First-principles data

Ge2C3 (C2/m), fixed Si2C3 cell
functional: LDA
hole effective mass (harmonic mean over directions): 0.301 m0

FeRhPdMn (I-4m2), at 6 GPa
functional: PBEsol
D(E) averaged from about 0.2 eV below to about 0.2 eV above EF: 0.768 states/eV per atom
⟨vF⟩: 3.025 10⁵ m/s
maximum atom-resolved spin moment: 3.167 μ_B
near-EF spin polarization: 36.15 %

Ni3HgAl2 (P4/mmm)
functional: SG4
mean atomic volume: 13 Å^3/atom

Zr3Ru3Ge2Si (P-62m)
functional: optB88-vdW
D(E) averaged from about 0.2 eV below to about 0.2 eV above EF: 0.464 states/eV per atom

davemaoite (calcium metasilicate) (Pm-3m)
functional: r²SCAN
calculated direct band gap: 5.965 eV

La4Bi3Te (P2/c)
functional: LDA
D(E) averaged from about 0.4 eV below to about 0.4 eV above EF: 0.323 states/eV per atom

Ti3FeRh2 (P4/mmm)
functional: PET-OMat-S (machine-learned potential)
E_form: -0.6 eV per atom

Cd6HgS7 (R3m)
functional: HSE06
remark: doubtful: it includes the strain energy of another functional's geometry
E_form: -0.7 eV per atom

Co8P8Te5Se3 (P1), -3% biaxial strain in the (001) plane, other dimensions held
functional: HSE06
calculated direct band gap: 1.319 eV
hole effective mass (harmonic mean over directions): 0.367 m0

Ti2Co3Zn (P-3m1)
functional: SevenNet-0 (machine-learned potential)
c44: 39.03 GPa
Poisson's ratio (Voigt–Reuss–Hill average): 0.391
polycrystalline longitudinal sound velocity: 5.745 km/s
vt (polycrystal): 2.428 km/s
elastic-constant Debye temperature TD: 351.3 K

C12H24N2Te2 (P-1)
functional: TASK
conduction-band effective mass: 2.85 m0

Ta3PtS4Te4 (R3m)
functional: LDA
remark: doubtful: it includes the strain energy of another functional's geometry
E_form: -0.6 eV per atom

RuRhNi2Cu8 (I4/mmm)
functional: HSE06
remark: doubtful
mean atomic volume: 12 Å^3/atom

HfZr2S5Te (P1), +2% biaxial strain in the (001) plane, other dimensions held
functional: r2SCAN+D3(BJ)
remark: doubtful
conduction-band effective mass: 0.75 m0

RbCaSbBr6 (P-31m)
functional: PBEsol
E_form: -1.5 eV per atom

SrLaAsSe (C2)
functional: SOGGA11
remark: doubtful: it includes the strain energy of another functional's geometry
ΔE relative to the R3m configuration: 19.91 meV per atom

BaScP2O8 (P-3m1)
functional: MACE-MPA-0 (machine-learned potential)
remark: without LO-TO splitting
maximum zone-center phonon frequency (no LO-TO splitting): 971 cm^-1

HgSnAs2 (Pmm2)
functional: PBEsol
remark: doubtful
D(E) averaged from about 0.4 eV below to about 0.4 eV above EF: 0.155 states/eV per atom

HfZrMo4O16 (C2), at 5 GPa
functional: GLLB-SC
hole effective mass (harmonic mean over directions): 2.129 m0

VPt (Pm-3m)
functional: r2SCAN+rVV10
E_form: -0.4 eV per atom

Cs2Li4UO6 (P-3m1)
functional: PBEsol
hole effective mass (harmonic mean over directions): 1.399 m0

PbMgSe2 (P4/mmm)
functional: r²SCAN
calculated Eg: 0.0 eV

GeSe2 (Fdd2), +2.4% biaxial strain in the (100) plane
functional: r²SCAN
mean atomic volume: 31 Å^3/atom

KNaTlPO4 (I-4)
functional: HLE17
calculated direct band gap: 4.703 eV

In2F3 (C2/m)
functional: SevenNet-l3i5 (machine-learned potential)
remark: without LO-TO splitting
maximum zone-center phonon frequency (no LO-TO splitting): 334 cm^-1

Zr6SiP2 (P-62m)
functional: BEEF-vdW
D(E) averaged from about 0.2 eV below to about 0.2 eV above EF: 0.332 states/eV per atom

2H beta-gallium selenide, ε = +1% along [0001], all other strain components zero
functional: B3LYP
strong-absorption edge at α = 10 × 10⁴ cm⁻¹: 3.855 eV
reflectivity at 589 nm: 21.79 %
refractive index at a wavelength of 589 nm: 2.751
extinction coefficient at 589 nm: 0.000
refractive index at a wavelength of 193 nm: 1.986
extinction coefficient at 193 nm: 2.116
experimental value: unstrained GaSe (phase not stated): refractive index 2.75 (single crystal, at 1547 nm)

NbW3Se5Te3 (P3m1), -3% uniaxial strain parallel to [0001]
functional: HSE06
calculated Eg: 0.0 eV

ZrHfSnS6 (P3m1)
functional: PBEsol0
calculated direct band gap: 3.126 eV

Sn2Si5C4Ge3 (R3m), at 1 GPa
functional: PBEsol
D(E) averaged from about 0.4 eV below to about 0.4 eV above EF: 0.214 states/eV per atom

Pb4CdS3Se2 (R3m), +0.75% biaxial strain in the (11-20) plane
functional: SevenNet-l3i5 (machine-learned potential)
mean atomic volume: 27 Å^3/atom

Ti2Pt3Ni3 (Pmmm), +0.5% uniaxial strain along [010]
functional: EAM (force field)
mean atomic volume: 14 Å^3/atom